compound  space group  case  method  remark  result
YBiO4  P2/c  (001)-oriented surface, d_slab = 5.4 Å  HSE  -  electron affinity χ 5.11 eV
CrPd2Au6  C2/m  -  HSE  not the ground state  calculated energy band gap 0.00 eV